Computed values

According to BEEF-vdW, DyTcB2 (space group Pnma, #62) (compare: mixture) has an E_f (BEEF-vdW) of -0.574 eV atom⁻¹, a BEEF-vdW ensemble standard deviation of the formation energy of 0.061 eV atom⁻¹, a spread in the energy relative to the mixture of competing phases of 26 meV per atom and a fraction of the ensemble in which it is lower in energy than the mixture of competing phases of 89 %.
According to BEEF-vdW, Ga2Ti2O7 (space group C2/m, #12) (compare: mixture) has an E_f (BEEF-vdW) of -2.457 eV atom⁻¹, a BEEF-vdW ensemble standard deviation of the formation energy of 0.225 eV atom⁻¹, a spread in the energy relative to the mixture of competing phases of 7 meV per atom and a fraction of the ensemble in which it is lower in energy than the mixture of competing phases of 0.00 %.